First-principles data

Sm4(HO2)(SeO3)4(OH)3·4H2O in P1, (11-1) surface | r2SCAN+rVV10 | E<sub>surf</sub>: 0.42 J/m2